Within r2SCAN, a Ga atom (bonded to 4 O; 3.90 Å from the defect) at interstitial H (charge -1; as a hydroxyl; nearest metals Ga at 2.5 Å, Zn at 2.5 Å, In at 2.6 Å, In at 2.6 Å and Zn at 3.3 Å) in a-InGaZnO4 obtained at a quenching rate of 3 K ps⁻¹ (remark: not checked against measurements; a learned potential made the glass; it may ionize in a larger cell; metals trap two of the electrons, and in HSE06 such forms are almost never as stable as charge +1; without the cell's charged background, about 0.2 eV higher per unit of positive charge; with the core hole its sign may differ) is found to have an initial-state Ga 1s binding-energy shift (relative to its element's mean in the defect-free film) of -0.16 eV and an initial-state Ga 1s binding-energy shift (relative to the same atom without the defect) of -0.01 eV.